First-principles data

Within r²SCAN, the (11-20) surface of GaAl4P2As3 (R3m) (4.0 Å film) is found to have a VBM depth below vacuum of 5.98 eV.

The (001) facet of Bi1 Ca2 F1 (P2₁/c) (6.9 Å slab) was studied in vdW-DF3-opt1, where its VBM depth below vacuum equals 3.63 eV.

A thin film exposing the (100) face of Br2 H1 Tl1 (approximately 7 Å thick, indexed in the ordered unit cell, with Cl on the outermost Br sites) was studied in HSE, where its VBM depth below vacuum equals 6.65 eV.

In the lab, O1 Zn1 (P63mc) shows an ionisation energy of 8 eV (approximate). The (001) facet of O1 Zn1 (Pnma) (10.4 Å slab) was studied in DFT-LDA, where its VBM depth below vacuum equals 5.76 eV.